DFT results

crystal  space group  system  theory  remark  result
rhombohedral ordered CdTe0.375S0.125Se0.5  R3m, No. 160  -  Stillinger-Weber (force field)  -  volume 29.6 Å³ per atom
Fe2P-type Ni2P  -  neutral phosphorus antisite on the nickel site (11-fold site), 27-atom supercell  GGA-PBEsol  -  mean outward shift of the defect site's first shell of neighbours 0.033 Å; largest shift of a host atom 0.306 Å
W  Im-3m  -  GGA-PBE  -  density of states within about 0.2 eV of the Fermi level 0.446 states/eV per atom; mean Fermi velocity 8.032 10⁵ m/s
orthorhombic SiTa2  Ibam, No. 72  niobium incorporated on the tantalum sublattice, 25% Nb doping, -1% biaxial strain in the (100) plane  GGA-PBE  -  density of states within about 0.4 eV of the Fermi level 0.604 states/eV per atom
Mo3Co3Sn2Si2  Pm  -  r²SCAN  -  volume 15.2 Å³ per atom
rhombohedral NRu2  R-3m, No. 166  (11-20) surface plane, 5.4 Å thick  GGA-PBEsol  -  mean distance to the nearest neighbour 1.868 Å; distance between the film's outermost nuclei 6.048 Å; shortest distance between two atoms 1.810 Å
orthorhombic Ge5Si  Imm2, No. 44  (100) surface plane, H-capped slab of thickness 4.0 Å  LDA  -  ionization potential 4.64 eV
PtCu3Al6  P3m1  neutral Al-on-Cu antisite (site 2 of 3), 30-atom cell  LAK  -  density of states within about 0.4 eV of the Fermi level 0.243 states/eV per atom
TaWSe4  -  neutral Ta vacancy in a sheet, 36-atom cell  GGA-PBEsol  -  work function 5.33 eV
NaAgO  F-43m  (110) surface, 5.9 Å film  GGA-PBEsol  -  surface energy 0.32 J/m²
tetragonal Cu3SbSe4  I-42m, No. 121  iodine incorporated on the selenium sublattice, on 1 of 16 sublattice sites  PET-MAD-S 1.6 (machine-learned potential)  -  substitution energy 0.29 eV
trigonal Cd2Sb2Te5  P-3m1, No. 164  neutral interstitial tellurium, 36-atom supercell  PBEsol+D3(BJ)  -  calculated gap between filled and empty levels 0.000 eV
monoclinic ordered AlAs0.25Sb0.75  Cm, No. 8  neutral antimony antisite on the arsenic site, 32-atom cell, chemical potentials of the pure elements  GGA-PBEsol  -  defect formation energy 0.52 eV
trigonal CuO2Zn  P3m1, No. 156  nitrogen incorporated on the oxygen sublattice (next to 3 Cu and 1 Zn), on 1 of 18 sublattice sites  LDA  doubtful: it includes the strain energy of another functional's geometry  substitution energy 2.60 eV
tetragonal CoHfNiSi2  I-4m2, No. 119  -  PET-OMat-S (machine-learned potential)  -  volume 13.4 Å³ per atom
orthorhombic O4TiV  Cmcm, No. 63  -  r²SCAN  doubtful: it includes the strain energy of another functional's geometry  energy of formation -2.87 eV per atom